DFT results

GGA-PBEsol run on a single Ru adatom on Cu(100) with a quarter monolayer of O (remark: the same calculation in r2SCAN+rVV10 missed its lab check on metal adatoms; a lower site may have been missed; the adatom is metastable, as it's lower once it enters or rearranges the surface; functionals disagree on its spin; the added element's arrangement is assumed) finished: atomic adsorption energy with respect to the isolated atom (negative means binding) = -5.230 eV
r²SCAN+rVV10 run on a single O adatom on Ru(0001) (remark: not checked against measurements) finished: atomic adsorption energy with respect to the isolated atom (negative means binding) = -6.004 eV